## rhombohedral VBiAl2O6 (R3), on the lattice of ScBiAl2O6
DFT (LDA) results
N(E) within ~0.2 eV of E_F: 0.507 states/eV per atom
DOS spin polarization near E_F: 100 %
maximum site-projected spin moment: 2.066 μB

## rhombohedral PdAu (R-3m)
vdW-DF-cx results
N(E) within ~0.2 eV of E_F: 0.609 states/eV per atom
Fermi-surface average of v_F: 5.316 10⁵ m/s

## LiNbO3-type TiFeO3, at 5 GPa
DFT (PBEsol) results
remark: doubtful
N(E) within ~0.2 eV of E_F: 0.376 states/eV per atom
DOS spin polarization near E_F: -99.92 %

## tetragonal Ba2RuTaO6 (P4/mmm)
DFT (PBEsol) results
N(E) within ~0.2 eV of E_F: 0.317 states/eV per atom
DOS spin polarization near E_F: -21.22 %
maximum site-projected spin moment: 0.696 μB

## tetragonal sodium iron arsenide (P4/nmm), -1.2% biaxial strain in the (001) plane
DFT (PBE) results
N(E) within ~0.2 eV of E_F: 0.525 states/eV per atom

## PtSi (Fm-3m)
DFT (PBEsol) results
N(E) within ~0.2 eV of E_F: 0.417 states/eV per atom
Fermi-surface average of v_F: 9.303 10⁵ m/s
relative energy E_rel (reference: Pnma structure): 376.9 meV atom⁻¹

## NaCu4Se3 (P4/mmm)
DFT (r2SCAN) results
N(E) within ~0.2 eV of E_F: 0.370 states/eV per atom

## orthorhombic Rb2Zn3GeAs4 (C222), +2% biaxial strain in the (001) plane
MS2 results
remark: doubtful
N(E) within ~0.2 eV of E_F: 0.095 states/eV per atom

## orthorhombic Co2CuAl (Pmmm), on the lattice of Ta2CuAl
DFT (PBE) results
N(E) within ~0.2 eV of E_F: 1.092 states/eV per atom
DOS spin polarization near E_F: -60.52 %
maximum site-projected spin moment: 1.489 μB
Drude plasma energy ħω_p averaged over directions: 4.973 eV
(ρλ)_avg over directions: 10.31 10⁻¹⁶ Ω m²

## HfMo2 (Fd-3m)
DFT (r2SCAN) results
N(E) within ~0.2 eV of E_F: 0.485 states/eV per atom

## rhombohedral Ag5Ge2 (R-3m), +1% biaxial strain in the (10-10) plane
RPBE results
N(E) within ~0.2 eV of E_F: 0.316 states/eV per atom

## TiSeTe (P-3m1)
DFT (PBE) results
N(E) within ~0.2 eV of E_F: 0.438 states/eV per atom

## In2BSb3 (Imm2)
DFT (PBEsol) results
N(E) within ~0.2 eV of E_F: 0.082 states/eV per atom
Hill-averaged shear modulus G_H: 28.39 GPa
VRH Young's modulus: 72.52 GPa
Voigt-Reuss-Hill Poisson ratio ν_VRH: 0.277
Vickers hardness (empirical model): 4.287 GPa
longitudinal acoustic velocity (polycrystalline average): 3.926 km/s

## tetragonal ZnSnS2 (P4/nmm), at 2 GPa
rVV10 results
N(E) within ~0.2 eV of E_F: 0.254 states/eV per atom

## tetragonal AgCuAu (I4mm), on the lattice of AgCuIn
DFT (PBE) results
N(E) within ~0.2 eV of E_F: 0.300 states/eV per atom
Fermi-surface average of v_F: 10.77 10⁵ m/s

## orthorhombic MnFeCo2Ni4 (Pmm2), +2% uniaxial strain along [100]
DFT (PBEsol) results
N(E) within ~0.2 eV of E_F: 0.968 states/eV per atom
DOS spin polarization near E_F: -34.29 %
maximum site-projected spin moment: 3.138 μB

## rhombohedral TiWN2 (R-3m)
LAK results
N(E) within ~0.2 eV of E_F: 0.501 states/eV per atom
Fermi-surface average of v_F: 6.051 10⁵ m/s

## orthorhombic Na3SbAs2Cl2 (Fmm2), at 3 GPa
PBE+D3(BJ) results
remark: doubtful
N(E) within ~0.2 eV of E_F: 0.372 states/eV per atom

## rhombohedral ferric oxide (R-3c)
DFT (PBEsol) results
N(E) within ~0.2 eV of E_F: 0.793 states/eV per atom
DOS spin polarization near E_F: -98.24 %
maximum site-projected spin moment: 0.864 μB
experimental value: Fe2O3 (α, R-3c): ordered moment = 4.9 μB (for Fe)

## C15 LuRh2 (Fd-3m)
DFT (PBE) results
N(E) within ~0.2 eV of E_F: 0.587 states/eV per atom

## tetragonal Sc2V2PtCu (P4/mmm)
DFT (PBEsol) results
N(E) within ~0.2 eV of E_F: 0.935 states/eV per atom

## SnSi2 (I41/amd)
optB88-vdW results
remark: doubtful
N(E) within ~0.2 eV of E_F: 0.359 states/eV per atom

## orthorhombic YHfC4 (Pmmm), -0.5% biaxial strain in the (001) plane
DFT (PBEsol) results
N(E) within ~0.2 eV of E_F: 0.208 states/eV per atom
E_strained − E_unstrained: 1.065 meV atom⁻¹
mean in-plane stress σ_∥ (positive = tensile): -3.258 GPa

## cubic YGa3 (Pm-3m)
DFT (LDA) results
N(E) within ~0.2 eV of E_F: 0.380 states/eV per atom